- short-circuited RuO2(101)/AlN(0001)/RuO2(101) capacitor with a wurtzite film and O-terminated electrodes, 8 cation planes thick, rutile RuO2 strained to fit the film, single domain, polarized from bottom to top, with one N moved from the film's outermost layer into the electrode at the bottom interface, one per 50 Å², neutral cell, planes counted from the interface that the polarization points away from: r2SCAN+rVV10 (remark: not checked against measurements; an electrode reconstructed; the vacancy moved or changed its form; the defect may be spread over several sites) shift of the local bands in cation layer 7 caused by the defect, measured from the Fermi energy 0.07 eV, shift of the local bands in cation layer 8 caused by the defect, measured from the Fermi energy 0.02 eV
- short-circuited TaN(111)/Al0.67Sc0.33N(0001)/TaN(111) capacitor with a wurtzite film and Ta-terminated electrodes, 8 cation planes thick, ordered alloy with zigzag chains of the rarer cation, rock-salt TaN strained to fit the film, abrupt single-domain model, polarized from bottom to top, with one N moved from the film's outermost layer into the electrode at the top interface, one per 55 Å², neutral cell, planes counted from the interface that the polarization points away from: r2SCAN+rVV10 (remark: not checked against measurements; the electrode is strained by up to 5.4%; an electrode reconstructed; the defect may be spread over several sites) shift of the local bands in cation layer 7 caused by the defect, measured from the Fermi energy 0.10 eV, shift of the local bands in cation layer 8 caused by the defect, measured from the Fermi energy -0.08 eV
- a shorted capacitor of polar (Pca21) ZrO2 (001) between RuAl(110) electrodes, 8 cation planes thick, CsCl-type RuAl strained to fit the film, abrupt single-domain model, polarization counted from cubic fluorite, polarized from bottom to top, with one O moved from the film's outermost layer into the electrode at the bottom interface, one per 80 Å², neutral cell, planes counted from the interface that the polarization points away from: r2SCAN+rVV10 (remark: not checked against measurements) shift of the local bands in cation layer 7 caused by the defect, measured from the Fermi energy -0.01 eV, shift of the local bands in cation layer 8 caused by the defect, measured from the Fermi energy 0.00 eV
- a shorted capacitor of wurtzite Al0.67Sc0.33N (0001) between Rh-ended RhAl(001) electrodes, 8 cation planes thick, ordered alloy with zigzag chains of the rarer cation, CsCl-type RhAl strained to fit the film, abrupt single-domain model, polarized from bottom to top, with one N moved from the film's outermost layer into the electrode at the top interface, one per 83 Å², neutral cell, planes counted from the interface that the polarization points away from: r2SCAN+rVV10 (remark: not checked against measurements; the electrode is strained by up to 5.3%) shift of the local bands in cation layer 7 caused by the defect, measured from the Fermi energy 0.11 eV, shift of the local bands in cation layer 8 caused by the defect, measured from the Fermi energy 0.20 eV
- ferroelectric Pca2_1 Hf0.5Zr0.5O2(001) film sandwiched between Ti-terminated TiN(111) electrodes under short-circuit conditions, 8 cation planes thick, ordered alloy, rock-salt TiN strained to fit the film, abrupt single-domain model, polarization counted from cubic fluorite, polarized from bottom to top, with one O vacancy in the outermost layer at the top interface, one per 79 Å², neutral cell, planes counted from the interface that the polarization points away from: r2SCAN+rVV10 (remark: not checked against measurements; the film became distorted at an interface) shift of the local bands in cation layer 7 caused by the defect, measured from the Fermi energy 0.30 eV, shift of the local bands in cation layer 8 caused by the defect, measured from the Fermi energy 0.21 eV
- ferroelectric Pca2_1 HfO2(001) film sandwiched between O-terminated RuO2(100) electrodes under short-circuit conditions, 8 cation planes thick, rutile RuO2 strained to fit the film, abrupt single-domain model, polarization counted from cubic fluorite, polarized from bottom to top, with one O moved from the film's outermost layer into the electrode at the bottom interface, one per 79 Å², neutral cell, planes counted from the interface that the polarization points away from: r2SCAN+rVV10 (remark: not checked against measurements; an electrode reconstructed) shift of the local bands in cation layer 7 caused by the defect, measured from the Fermi energy -0.13 eV, shift of the local bands in cation layer 8 caused by the defect, measured from the Fermi energy -0.05 eV